HgCa [Cmmm], In at the Hg position, under +1% of biaxial strain in the (110) plane, 1 in 16 | PBEsol | density of states within about 0.4 eV of the Fermi level 0.597 states/eV per atom
Zn$_6$AuNi$_5$ [Pmmm], Al at the Ni position (next to 4 Ni and 8 Zn), 1 in 10 | PBEsol | density of states within about 0.4 eV of the Fermi level 0.382 states/eV per atom